Computed values

We ran PBE0 on a S–Cl defect pair (S_O–Cl_O) in β-Ga2O3 (C2/m) (remark: Cl_O–S_O(+5) may not be converged; S_O(+4) may not be converged; the host may rearrange around S_O(+4)) and found that its binding energy of the complex for Cl_O¹⁺ + S_O⁴⁺ → (Cl_O–S_O)⁵⁺ (> 0 is attractive) is -0.84 eV.
When C replacing O (C_O) in wolframite-type MgWO4 (on the 4g position, fractional coordinates 0.28, 0.39, 0.06) is calculated with r²SCAN with HSE06 band edges (remark: further charges may be stable), the (1-/2-) charge transition level above the VBM is 3.42 eV and the (1-/2-) charge transition level below the CBM is 1.43 eV.
We ran r²SCAN+U+rVV10 on CrTa2F12 (P-1) and found that its electron affinity (EA) of a single layer is 4.11 eV, its net magnetic moment of the monolayer is 4 μB per formula unit, its geometric thickness of one layer (without vdW radii) is 7.69 Å, its center-to-center distance between adjacent layers in the bulk is 8.48 Å and its closest interlayer contact distance is 2.80 Å.
When Si vacancy in SrGa2Si2O8 (P21/c) (site 4e at 0.45 0.7 0.06) is calculated with HSE06 (remark: further charges may be stable), the (2-/3-) charge transition level above the VBM is 4.22 eV, the (2-/3-) charge transition level below the CBM is 1.75 eV, the (3-/4-) charge transition level above the VBM is 4.29 eV and the (3-/4-) charge transition level below the CBM is 1.68 eV.
We ran HSE06 on a S–S defect pair (S_C–S_C) in diamond (C) and found that its binding energy of the complex for E_F = E_v + E_g/2 (> 0 is attractive) is 0.21 eV, its binding energy of the complex for n-type limit, E_F = E_c (> 0 is attractive) is 3.12 eV and its binding energy of the complex for neutral defects (> 0 is attractive) is 1.64 eV.
When rhombohedral Ca3GeBr8 (R-3m) is calculated with r²SCAN+rVV10, the geometric thickness of one layer (without vdW radii) is 3.17 Å, the lattice strain on going from bulk to free-standing monolayer is -0.3 %, the center-to-center distance between adjacent layers in the bulk is 6.25 Å and the closest interlayer contact distance is 3.92 Å.
We ran r²SCAN+U+rVV10 on trigonal MnSn2I6 (P-31m) and found that its area-normalized exfoliation energy is 11.7 meV Å⁻², its exfoliation energy per atom is 65 meV per atom and its exfoliation energy E_exf referenced to a more stable stacking sequence is 12.0 meV Å⁻².
When a neutral La vacancy (V_La) in monoclinic La3Ga4Al7 (C2/m) (4i site at (0.32, 0, 0.31), La-rich conditions) is calculated with r2SCAN, the formation energy is 3.06 eV.
We ran r2SCAN on the rhombohedral Sr6YSc(BO3)6 (10-11) surface (R-3) (top layer a half layer of ScO2, then O) and found that its surface formation energy is 1.36 J/m2.
We ran r2SCAN on the half-Heusler ZrCoBi (100) surface (top layer a half layer of Co, then ZrBi, from the bulk band edges) and found that its ionization energy is 4.11 eV.
When the double perovskite Ba2MnWO6 (111) surface (top layer a half layer of Mn, then BaO3, from the bulk band edges) is calculated with r²SCAN+U, the conduction band minimum below the vacuum level is 1.09 eV.
When the (110) surface of TiRuRhGa (F-43m) (ending in TiRuRhGa over TiRuRhGa) is calculated with r2SCAN, the Δz of surface Ti (positive away from the slab center) is -0.06 Å, the Δz of surface Ru (positive away from the slab center) is -0.11 Å, the Δz of surface Rh (positive away from the slab center) is -0.10 Å and the Δz of surface Ga (positive away from the slab center) is 0.17 Å.